Simulation summary

Crystal & Symmetry & Theory & Result \\
\hline
Hf5NbZn4 & P4/mmm & DFT (r2SCAN) & Hf 5d PDOS per atom integrated over occupied states 3.4; barycentre of the filled part of the Hf 5d band referenced to the Fermi energy -1.79 eV; Nb 4d PDOS per atom integrated over occupied states 4.4; barycentre of the filled part of the Nb 4d band referenced to the Fermi energy -1.46 eV; Zn 3d PDOS per atom integrated over occupied states 9.9; barycentre of the filled part of the Zn 3d band referenced to the Fermi energy -7.29 eV \\
Ba3SrN2F2 & Cm & r2SCAN shifted to the HSE06 gap & calculated absorption onset relative to the band gap 0.12 eV; direct absorption onset at α = 10 μm⁻¹ 3.15 eV; α at 589 nm (direct transitions only) 0.00 per μm; maximum theoretical PV efficiency for a 0.5-micrometer-thick absorber (direct absorption only) 16.2 % \\
ErCeSe$_{3}$ & Cmcm, orthorhombic & r2SCAN+rVV10 & electron DOS mass m$_{de}$ 0.40 m_e; N$_{C}$ (300 K) 6.4e+18 cm⁻³; splitting between the lowest CB and the next like-spin CB 0.48 eV; separation between the spin-up and spin-down conduction band minima 0.11 eV; hole effective mass m$_{h}$* 8.7 m_e; density of states effective mass of holes 4.2 m_e \\
MgSr$_{3}$O & Pm$\bar{3}$m, cubic & r2SCAN+rVV10 & absorption cross section per particle volume (C$_{abs}$/V) for a small sphere immersed in water, 400 to 700 nm 30 μm²/μm³; absorption cross section per particle volume (C$_{abs}$/V) for a small sphere immersed in water, 700 to 1350 nm 16 μm²/μm³ \\